(10-10) slab in vacuum with 6 cation layers cleaved from bulk wurtzite AlN (space group P6_3mc), 3×2 cell, bare, 1 Lu_Al per 92 Å² cell, dopants in the second cation layer by LDA on r²SCAN+rVV10 geometries (remark: not checked against measurements) => solution energy (taking up rock-salt LuN and giving off wurtzite AlN) 1.379 eV per Lu, doping-induced change in the vacuum level difference (dopant-side surface minus opposite surface) -0.18 eV
substrate-free ZrO2 film 6 cation layers thick, cut parallel to the (001) plane of the monoclinic P21/c crystal, (2×1) surface supercell, unpassivated, 2 Lu_Zr + 1 V_O per 54 Å², dopants in the top cation layer by one-shot HSE06 on r²SCAN+rVV10 orbitals and geometries (remark: not checked against measurements) => E_sol(Lu), bixbyite Lu2O3 consumed, monoclinic ZrO2 released 0.197 eV per Lu
substrate-free HfO2 film 6 cation layers thick, cut parallel to the (001) plane of the monoclinic P21/c crystal, 2×1 cell, bare, 2 Lu on Hf sites and 1 O vacancy per 53 Å² cell, dopants in the middle layers by LDA on r²SCAN+rVV10 geometries (remark: not checked against measurements) => E_sol(Lu), bixbyite Lu2O3 consumed, monoclinic HfO2 released 0.755 eV per Lu, absolute value of the change in the vacuum potential jump on dopant incorporation 0.17 eV